Simulation summary

## Cu2GaScO4 (P-3m1), neutral Ga interstitial, 32-atom cell
GGA-PBEsol results
greatest distance moved by any host atom: 1.695 Å

## MoIr (P-6m2, hexagonal), neutral N_{i}, simulation box of 36 atoms
GGA-PBEsol results
greatest distance moved by any host atom: 0.132 Å

## Hf2ZrTiO8 (Pm, monoclinic), neutral Zr_{i}, simulation box of 24 atoms
GGA-PBEsol results
greatest distance moved by any host atom: 0.689 Å

## Ge5Si (Cm, monoclinic), neutral H_{i}, simulation box of 30 atoms
GGA-PBE results
greatest distance moved by any host atom: 0.496 Å

## HfTa3C4 (R-3m, rhombohedral), neutral C_{i}, biaxial ε∥ = +3% on (111), 32 atoms/cell
GGA-PBE results
greatest distance moved by any host atom: 0.357 Å

## SnPtS2Se2 (Pm, monoclinic), neutral Pt_{i}, simulation box of 24 atoms
PBE+D3(BJ) results
greatest distance moved by any host atom: 0.508 Å

## alpha-Cr2O3, neutral Li_{i}, simulation box of 40 atoms
GGA-PBEsol results
greatest distance moved by any host atom: 0.169 Å

## PbFCl-type BaFBr, neutral Br_{i}, simulation box of 24 atoms
GGA-PBEsol results
greatest distance moved by any host atom: 0.561 Å

## PdSeS (P21/c), neutral Se-on-S antisite, 24-atom cell
GGA-PBEsol results
greatest distance moved by any host atom: 0.068 Å

## Ni (R-3m, rhombohedral), neutral H_{i}, biaxial ε∥ = +1.6% on (111), 27 atoms/cell
GGA-PBE results
greatest distance moved by any host atom: 0.034 Å

## In3Al2P4Sb (P1, triclinic), neutral Al_{i}, simulation box of 30 atoms
GGA-PBEsol results
greatest distance moved by any host atom: 0.818 Å

## Ga3AlN2P2 (P3m1, trigonal), neutral V_{Ga} (site 1 of 3), simulation box of 32 atoms
GGA-PBEsol results
greatest distance moved by any host atom: 0.436 Å

## W3MoS7Se (P3m1), neutral Se interstitial, 48-atom cell
PBE+D3(BJ) results
greatest distance moved by any host atom: 1.490 Å

## ordered Hf0.5Ti0.5O2 (P-421m, tetragonal), neutral H_{i}, simulation box of 24 atoms
GGA-PBE results
greatest distance moved by any host atom: 0.254 Å

## rutile (TiO2), neutral H_{i}, simulation box of 24 atoms
r²SCAN results
greatest distance moved by any host atom: 0.241 Å

## HfSiSe (Pmmn, orthorhombic), neutral Se_{i}, biaxial ε∥ = -1% on (100), 24 atoms/cell
GGA-PBEsol results
greatest distance moved by any host atom: 1.969 Å

## TiSnS2Se2 (P3m1, trigonal), neutral Cu_{i}, simulation box of 24 atoms
r2SCAN+D3(BJ) results
greatest distance moved by any host atom: 0.202 Å

## TiWN (P31m, trigonal), neutral Ti_{i}, simulation box of 27 atoms
GGA-PBE results
greatest distance moved by any host atom: 0.586 Å

## V2H (I41/amd), neutral N interstitial, 24-atom cell
GGA-PBEsol results
greatest distance moved by any host atom: 2.421 Å

## ordered In0.5Ga0.5Se (P-6m2, hexagonal), neutral F_{i}, simulation box of 32 atoms
PBE+D3(BJ) results
greatest distance moved by any host atom: 0.087 Å

## ordered Ge0.8Si0.2 (P-1, triclinic), neutral H_{i}, simulation box of 30 atoms
GGA-PBE results
greatest distance moved by any host atom: 0.480 Å

## diamond-cubic Ge, neutral F_{i}, simulation box of 32 atoms
GGA-PBEsol results
greatest distance moved by any host atom: 0.038 Å

## Cd4S3Se (P3m1), neutral S interstitial, 32-atom cell
GGA-PBE results
greatest distance moved by any host atom: 1.161 Å

## Ta2O5 (Pbam), neutral H interstitial, 28-atom cell
r²SCAN results
greatest distance moved by any host atom: 0.420 Å